SevenNet-l3i5 (machine-learned potential) gives MnCoS (F-43m) (remark: without LO-TO splitting) an ω_max(Γ) of 243 cm^-1. PBE gives TiCO4 (P63mc) a computed band-gap energy of 3.57 eV. PBE gives HfV3O8 (Immm) a lowest zone-center optical phonon frequency (negative if imaginary) of -95.68 cm^-1. PET-MAD-S 1.6 (machine-learned potential) gives VW2CN2 (Cm) ((010) in-plane biaxial strain of +1.5%) an energy relative to the unstrained structure of 8.690 meV atom⁻¹ and an average in-plane stress (tensile positive) of 9.479 GPa. GFN1-xTB (tight binding) predicts that InGa4AlP6 (R3) (+2% biaxial strain in the (0001) plane, other dimensions held) has an energy relative to the unstrained structure of 9.420 meV atom⁻¹ and an average in-plane stress (tensile positive) of 3.152 GPa. PBE predicts that rock-salt TiN (+5.4% shear, axes [110] and [001]) has a lowest zone-center optical phonon frequency (negative if imaginary) of 495.2 cm^-1. PBEsol gives Hg6S5Se (P3m1) (remark: without LO-TO splitting) an ω_max(Γ) of 279 cm^-1. SCAN gives MgSe (P63mc) an average electron effective mass of 0.21 m_e. PBE+D3(BJ) predicts that TaSSe (P-6m2) has a ΔHf of -0.98 eV atom⁻¹. PET-MAD-S 1.6 (machine-learned potential) predicts that ordered PtIn1.5Al0.5 (Cmmm) ((001) in-plane biaxial strain of -4.5%) has a cell volume per atom of 19.9 Å³/atom. PET-OMat-S (machine-learned potential) gives ScLaCrGa6 (F-43m) a lowest zone-center optical phonon frequency (negative if imaginary) of 77.94 cm^-1. PET-OMAD-S (machine-learned potential) predicts that PdAu4Cu3Sn4 (C2/m) ([010] axis strained uniaxially by -0.8%) has a cell volume per atom of 17.9 Å³/atom.